Calculated properties

Q: What does B3LYP-D4/C-PCM with no outer waters give for the water-solvated [Pb(C2H4NO2)(OH)(H2O)] complex (distorted seesaw, singlet, ligand bound by 1 amine N and 1 carboxyl O; ligand, in any protonation state: glycinate)?
A: The Pb–O(carboxyl) bond length is 2.462 angstrom, the r(Pb–N_amine) is 2.498 angstrom, the Pb–O(hydroxo) bond length is 2.242 angstrom and the Pb–OH2 bond length is 2.755 angstrom.